r2SCAN+rVV10 predicts that rhombohedral Na₄LiBr₅ (R3̄m) has an electron density of states mass of 0.33 m_e, an effective density of conduction states at 300 K of 4.9e+18 per cm³, a distance to the next conduction band of 0.66 eV, a hole mass of 3.3 m_e, a hole density of states mass of 7.4 m_e and an effective density of valence states at 300 K of 5.1e+20 per cm³.